Computed values

low-density a-InGaZnO4 containing one V_O, ρ = 5.53 g cm⁻³, simulation cell of 168 atoms, sample ID 8 / HISS + transition-state theory with r2SCAN prefactors (remark: a learned potential made the glass; not checked against measurements) / E_a from an Arrhenius fit of the defect diffusivity over 100–400 °C, charge state +2 1.44 eV / lg(D_0 / cm² s⁻¹), charge state +2, Arrhenius fit over 100–400 °C -2.2
interstitial H in amorphous In-Ga-Zn oxide (In:Ga:Zn = 4:1:1), mean over samples / HISS + transition-state theory with r2SCAN prefactors (remark: a learned potential made the glass; the activation energy is too high, to judge by measurements) / E_a from an Arrhenius fit of the defect diffusivity over 100–400 °C, charge state +1 1.50 eV